Simulation summary

SevenNet-l3i5 (machine-learned potential) predicts that the (110) face of Sc3In2N5 (space group I4/mmm) (6.8 Å film) has a surface energy of 0.88 J m-2.
PET-OMat-S (machine-learned potential) gives Ti12BCSi4 (space group P-62m) an elastic tensor component C44 of 107.9 GPa, a Γ-point frequency of the computational cell's topmost phonon branch of 588.8 cm-1, a ΔH_mix relative to Ti6BSi2 (P-62m) and Ti6CSi2 (P-62m) of -1.756 meV/atom, a polycrystalline Poisson's ratio ν (Hill average) of 0.239, a longitudinal sound speed in the polycrystalline material of 7.769 km s⁻¹ and a polycrystalline transverse sound velocity of 4.551 km s⁻¹.